Calculations on LaTlSSe in P-6m2 with DFT (PBEsol) (remark: without LO-TO splitting) yield a highest zone-center phonon of 244 cm⁻¹.